{"formula": "Ni3S2", "sg": "R32", "xc": "DFT (r2SCAN)", "formation enthalpy [eV/atom]": -0.43, "measured": "formation enthalpy = -51.6 kcal/mol (298 K)"}